DFT results

## InGaS2 [R3m], sheet, 1 layer
PBE+D3(BJ) results
remark: doubtful
VBM depth below vacuum: 6.5 eV

## 2H-SiC, (101̄0) facet, 8.0 Å film with H-terminated surfaces
PBE results
VBM depth below vacuum: 5.0 eV

## AsSbCl₃I₃ [P3], freestanding sheet, 1L
r2SCAN+rVV10 results
remark: doubtful
VBM depth below vacuum: 7.0 eV

## 2H-WTe₂ [P6₃/mmc], freestanding sheet, 3-layer stack
rev-vdW-DF2 results
VBM depth below vacuum: 4.8 eV

## TaLuO₄ [Pc], (010) facet, thickness t = 15.1 Å
revPBE results
VBM depth below vacuum: 7.1 eV

## ordered In₀.₅Ga₀.₅P [Pmn2₁], (100) facet, thickness t = 8.0 Å
PBEsol results
VBM depth below vacuum: 5.3 eV

## α-quartz SiO₂ [P3₂21], (0001) facet, thickness t = 16.4 Å
PW91 results
VBM depth below vacuum: 8.4 eV
measured: SiO2 (amorphous): ionisation energy = 9.4 eV

## Al₂GaSb₃ [P3m1], (112̄0) facet, thickness t = 4.4 Å
PBE results
VBM depth below vacuum: 5.0 eV

## SnGeSeTe [R3m], (112̄0) facet, thickness t = 8.4 Å
LDA results
VBM depth below vacuum: 4.8 eV

## HfSiC₂ [P3m1], (112̄0) facet, thickness t = 10.1 Å
r²SCAN results
VBM depth below vacuum: 3.8 eV

## Cs₂Rb₂Se₃S₃ [Cm], (010) facet, thickness t = 8.0 Å
PBE results
VBM depth below vacuum: 4.3 eV

## SnHfO₄ [P2₁/c], (010) facet, thickness t = 7.2 Å
PBEsol results
VBM depth below vacuum: 7.7 eV

## ordered Si₀.₅Ge₀.₅O₂ [P4̄2₁m], (100) facet, thickness t = 6.5 Å
PBE results
VBM depth below vacuum: 8.4 eV

## Al₂InP₂As [P3m1], (112̄0) facet, thickness t = 4.0 Å
HSEsol results
VBM depth below vacuum: 6.2 eV

## In₂NP [P3m1], (112̄0) facet, thickness t = 9.7 Å
r²SCAN results
VBM depth below vacuum: 5.2 eV

## wurtzite MgO, (112̄0) facet, thickness t = 5.0 Å
LDA results
VBM depth below vacuum: 5.5 eV
measured: MgO (Fm-3m): ionisation energy = 6.7 eV (MIES)